DFT results

| crystal | symmetry | case | functional | remark | result |
|---|---|---|---|---|---|
| Mn₂FePt | I-4m2, No. 119 | - | r2SCAN+SOC | - | μ_orb of Fe (spins ∥ a) 0.051 Bohr magnetons |
| ZrTiAl | Cmcm, No. 63 | - | r²SCAN | The state that began with all its spins parallel has lost its moments, and lies 9.9 meV per spin above this order in r2SCAN, which is far less than parallel spins do in the model. So its spins don't follow the model, and none of these values can be relied on | Curie–Weiss temperature -81 K |
| RbOsIrP₂ | I-4m2, No. 119 | Mössbauer signal from 189Os nuclei | r²SCAN | - | Os quadrupole interaction eQV_zz 13.00 mm/s; EFG tensor eigenvalue V_zz for Os 18.3 ×10²¹ V/m²; (V_xx − V_yy)/V_zz at the Os site 0.00 |
| Fe₃Co₄Ge | P4/mmm, No. 123 | - | r2SCAN+SOC | - | magnetocrystalline anisotropy K -0.090 MJ/m³; E_MCA -0.0074 meV per magnetic atom |
| Y₄Hf₃O₁₂ | P-1, No. 2 | Nb substituting for Hf, 2i site at (0.49, 0.99, 0.75) | r2SCAN with HSE06 band edges | - | PL band width W(300 K) for hole capture by the 0 state 0.69 eV |
| MoSeS/Bi₂Se₃ van der Waals heterostructure | - | - | r2SCAN+rVV10 with HSE06 band edges | - | conduction-band edge of MoSeS above that of Bi₂Se₃ 1.116 eV |
| Li₂SrMnBr₆ | R3, No. 146 | - | r2SCAN+SOC | - | m_L(Mn) with spins along the c direction 0.012 Bohr magnetons; μ_orb of Mn (spins ∥ a) 0.012 Bohr magnetons |
| Ta₂Co₃Au₂ | R-3m, No. 166 | Mössbauer signal from 197Au nuclei | r²SCAN | - | (V_xx − V_yy)/V_zz at the Au site 0.00 |